SCAN predicts that F₆FeLa (No. 225) (+1.6% biaxial strain in the (110) plane) has a net moment of 0.62 μB/atom. r2SCAN predicts that CoGe2I6 (C2/m) has a net moment of 0.33 μB/atom.